According to optB88-vdW, AgCuScY in F$\bar{4}$3m has a formation energy per atom of -0.30 eV/atom. According to SevenNet-l3i5 (machine-learned potential), K2CaGeO4 in I-4 has an elastic stiffness constant C$_{44}$ of 23.79 GPa, a Poisson's ratio (Hill) of 0.345, a polycrystalline longitudinal sound velocity of 4.631 km s⁻¹, a speed of sound (shear waves, polycrystal) of 2.253 km s⁻¹ and a θ$_{D}$ from the mean sound velocity of 285.6 K.